First-principles data

chalcopyrite MgSiP2, neutral P vacancy defect, vs. pure elements, 32 atoms/cell by PET-OMat-S (machine-learned potential) => formation energy 2.75 eV
NaCl-type ScAs, neutral As self-interstitial, periodic cell with 32 atoms by PBEsol => max. displacement of host atoms 0.285 Å
CdZnGa4O8 [F-43m] by PBEsol+U => calculated band gap 2.06 eV
Sb4Te5Se [P1], Cl substituting for Te (site 2 of 5), 1 in 20 by r2SCAN => calculated ε(lowest unoccupied) − ε(highest occupied) 0.000 eV
LaYAl4 [I-4m2] by PBEsol => mean density of states in a window of roughly ±0.4 eV centred on EF 0.577 states/eV per atom
Mo3S5Se [Cm] by PET-OMAD-S+D3(BJ) (machine-learned potential) => cell volume per atom 16.6 A^3/atom
TiZrCN [R3m], Ge-for-C substitution (next to 3 Ti and 3 Zr), 1-in-8 replacement by PBEsol => substitution energy 3.25 eV
Ti3Nb3Al2C4 [P-3m1], neutral Ti-on-Al antisite, periodic cell with 48 atoms by PBE => mean density of states in a window of roughly ±0.4 eV centred on EF 0.385 states/eV per atom
WSSe [P-3m1] by r2SCAN+D3(BJ) => hole eff. mass (directional harmonic avg.) 0.749 m0
AlBNP [R3m], neutral N vacancy defect, periodic cell with 28 atoms by PBE+D3(BJ) => max. displacement of host atoms 0.077 Å
Ti2VN3 [I4/mmm] by r2SCAN+rVV10 (remark: doubtful: it includes the strain energy of another functional's geometry) => enthalpy of formation -1.78 eV atom⁻¹
LiFeP [P4/nmm] by SCAN (remark: doubtful: it includes the strain energy of another functional's geometry) => enthalpy of formation -0.56 eV atom⁻¹